Calculated properties

formula, space group, case, theory, remark, result
V3Zn6Al2Ga, C2/m, at 6 GPa, DFT (PBEsol), -, lowest q = 0 optical phonon frequency ν_opt (minus sign if imaginary) 128.6 1/cm
Ga2Hf2O7, C2/m, -, DFT (PBEsol), -, lowest q = 0 optical phonon frequency ν_opt (minus sign if imaginary) -88.08 1/cm; ⟨ε∞⟩ 4.419; static refractive index n(0) averaged over directions 2.102
PbH4, C2/c, at 8 GPa, rVV10, -, lowest q = 0 optical phonon frequency ν_opt (minus sign if imaginary) 39.98 1/cm
MgCdHg2Te4, I-42m, -, DFT (PBEsol), -, lowest q = 0 optical phonon frequency ν_opt (minus sign if imaginary) 23.86 1/cm
Pb3SnS4, R-3m, at 4 GPa, PET-MAD-S 1.6 (machine-learned potential), -, lowest q = 0 optical phonon frequency ν_opt (minus sign if imaginary) 43.38 1/cm
Sn4S2SeTe, P4mm, -, SevenNet-0 (machine-learned potential), -, lowest q = 0 optical phonon frequency ν_opt (minus sign if imaginary) -91.01 1/cm
SrYAuS3, Cmcm, -, r2SCAN meta-GGA, -, lowest q = 0 optical phonon frequency ν_opt (minus sign if imaginary) -28.83 1/cm
Cu2S3, Fdd2, -, PET-OMat-S (machine-learned potential), -, lowest q = 0 optical phonon frequency ν_opt (minus sign if imaginary) 15.89 1/cm
In2AlAs3, Cmc2_1, -, r2SCAN meta-GGA, -, lowest q = 0 optical phonon frequency ν_opt (minus sign if imaginary) 49.03 1/cm; average κL at 300 K 15.37 W/(m·K); average lattice thermal conductivity of the isotopically pure crystal at 300 K 15.39 W/(m·K)
beryllium oxide, P4_2/mnm, -2% strain applied along the [110] axis, DFT (PBEsol), -, lowest q = 0 optical phonon frequency ν_opt (minus sign if imaginary) 175.8 1/cm
SrMg2Ti2O7, Imm2, -3% strain applied along the [100] axis, DFT (PBEsol), -, lowest q = 0 optical phonon frequency ν_opt (minus sign if imaginary) 102.6 1/cm; ⟨ε∞⟩ 4.922; static refractive index n(0) averaged over directions 2.219
B4Al2N3P3, C222, -, MACE-MPA-0 (machine-learned potential), doubtful: it relaxed to a cell whose proportions differ from the given one's by over 8%, lowest q = 0 optical phonon frequency ν_opt (minus sign if imaginary) 130.0 1/cm
Y2IrSi, Amm2, -, DFT (PBEsol), -, lowest q = 0 optical phonon frequency ν_opt (minus sign if imaginary) 91.93 1/cm; λe-ph 0.444; electron mean free path at 300 K 4.214 nm
Ga2Se2Te, I41md, -1% uniaxial strain along [001], DFT (PBEsol), -, lowest q = 0 optical phonon frequency ν_opt (minus sign if imaginary) 38.95 1/cm; ⟨ε∞⟩ 7.417; static refractive index n(0) averaged over directions 2.723; birefringence (ne − no) -0.120
Pb2Hg3Te5, I-4m2, fixed Cd2Hg3Te5 cell, DFT (PBEsol), -, lowest q = 0 optical phonon frequency ν_opt (minus sign if imaginary) -39.16 1/cm
Mg4ZnS2Se3, Imm2, -1.5% biaxial strain in the (001) plane, DFT (PBEsol), -, lowest q = 0 optical phonon frequency ν_opt (minus sign if imaginary) 44.42 1/cm; ⟨ε∞⟩ 4.926; static refractive index n(0) averaged over directions 2.220